Computed values

* 4H-SiC (space group P6_3mc), Sn_{C} center, 4H phase, defect on the C h site, charge state +2, without free-carrier scattering, orientationally averaged: r²SCAN + T-matrix and Boltzmann transport (remark: this method missed its lab check on dopants that give free carriers; the defect's scattering is probably a little low; rough, as its electronic state depends on the k-points) lattice thermal conductivity at room temperature for a defect concentration of 1 × 10¹⁷ cm⁻³ 423 W/(m K), phonon heat conductivity for 1 × 10¹⁸ defects per cubic centimetre at room temperature 385 W/(m K), lattice thermal conductivity κl (300 K, 1e19 defects/cm³) 257 W/(m K), κ_latt(300 K) at a defect concentration of 1×10²⁰ cm⁻³ 104 W/(m K)